Simulation summary

When CaMg3Bi3 in R-3 is calculated with r²SCAN+rVV10, the unscreened plasma energy of the conduction electrons is 2.41 eV, the minimum unscreened plasma energy over polarizations is 2.25 eV, the energy of the lowest plasmon mode is 12.44 eV, the solar energy absorption of an opaque layer is 67 %, the T_lum (film thickness 10 nm) is 70 % and the width of the photon-energy range with hyperbolic dispersion is 0.00 eV.

When CsKPbO3 in Cmcm is calculated with r²SCAN + SOC, the valence-band spin-splitting energy is 0.00 meV, the valence-band spin-splitting constant is 0.00 eV Å, the magnitude of the conduction-band spin splitting is 0.00 meV and the spin-splitting coefficient α for conduction electrons is 0.00 eV Å.

We ran r²SCAN+rVV10 on CdTe in Pnma and found that its Pugh's ductility index (B/G) is 1.44, its longitudinal wave speed cL is 2.37 km s⁻¹, its S-wave velocity VS is 1.42 km s⁻¹, its average speed of sound is 1.57 km s⁻¹, its Debye temperature TD is 146 K and its κL,min is 0.28 W/mK. Measurements on CdTe (sphalerite, F-43m) find a Debye temperature of 163 K (0 K). Measurements on CdTe (zincblende, F-43m) find a longitudinal speed of sound of 3.4 km/s (300 K) and a transverse speed of sound of 1.7 km/s (300 K).

When Ca2Ir3PtSn4 in P-4m2 is calculated with r²SCAN, the unscreened plasma energy of the conduction electrons is 3.58 eV, the minimum unscreened plasma energy over polarizations is 2.35 eV, the energy of the lowest plasmon mode is 14.01 eV, the −ε′/ε″ (633 nm) is 0.54, the solar energy absorption of an opaque layer is 39 % and the T_lum (film thickness 10 nm) is 36 %.

We ran r²SCAN on LiCuThS3 in Cmcm and found that its occupied S 3p band center relative to the valence band maximum is -2.65 eV.

We ran r²SCAN+rVV10 shifted to the HSE06 gap on C14H12ClN5 in P-1 and found that its n(589 nm) nearly ⊥ ab is 1.76, its refractive index at 589 nm for light polarized at 41° to b is 1.89 and its refractive index for 589 nm light polarised at an angle of 45° to the a-axis is 1.94.

When SbP4O12 in P-1 is calculated with r²SCAN, the 11 component of the elastic stiffness tensor in Voigt notation is 69.0 GPa, the 12 component of the elastic stiffness tensor in Voigt notation is 6.4 GPa, the 13 component of the elastic stiffness tensor in Voigt notation is 25.9 GPa, the 22 component of the elastic stiffness tensor in Voigt notation is 60.7 GPa, the 23 component of the elastic stiffness tensor in Voigt notation is 30.8 GPa and the 33 component of the elastic stiffness tensor in Voigt notation is 93.4 GPa.

We ran r²SCAN shifted to the HSE06 gap on TlTaV2O8 in Pnma and found that its direct absorption edge (α = 1 μm⁻¹) is 4.04 eV, its calculated excess of the optical onset over the energy gap is 0.09 eV, its direct absorption edge (α = 10 μm⁻¹) is 4.28 eV, its direct absorption coefficient at 589 nm is 0.00 per μm and its ideal solar cell efficiency for a 0.5 μm thick absorber with direct absorption only is 0.0 %.

We ran r²SCAN on In2O3 in P63/mmc and found that its average electron effective mass is 0.19 m₀. Experiment gives In2O3 (Ia-3) an electron mass of 0.3 m_e (crystalline).

When FePd2Pt2 in I4/mmm is calculated with r²SCAN, the average Bader charge of Fe is 0.87 e, the average Bader charge of Pd is 0.02 e and the average Bader charge of Pt is -0.46 e.

When WMoF6 in R-3 is calculated with r²SCAN+U shifted to the HSE06 gap, the direct absorption edge (α = 1 μm⁻¹) is 3.38 eV, the calculated excess of the optical onset over the energy gap is 0.18 eV, the direct absorption edge (α = 10 μm⁻¹) is 3.60 eV, the direct absorption coefficient at 589 nm is 0.00 per μm and the ideal solar cell efficiency for a 0.5 μm thick absorber with direct absorption only is 1.7 %.

We ran r²SCAN on Th8HfS17 in C2/m and found that its calculated electronic band gap Eg with SOC included is 0.00 eV.